Calculated properties

Q: What does harmonic transition-state theory on rev-vdW-DF2 give for the elementary step cyclo[CH$_{2}$CHCHCHCHCHCHCH]* + O* -> cyclo[CCHCH$_{2}$CHCHCHCHCH]* + OH* on the Rh(100) surface (remark: this method missed its lab check on barriers)?
A: The base-10 logarithm of the per-site forward rate constant in s⁻¹ at 200 °C and unit coverages is 2.9, the base-10 logarithm of the per-site forward rate constant in s⁻¹ at 300 °C and unit coverages is 4.6, the base-10 logarithm of the per-site forward rate constant in s⁻¹ at 400 °C and unit coverages is 5.7 and the log10(k$_{rev}$/s⁻¹) at 300 °C, per site at unit coverages is 6.2.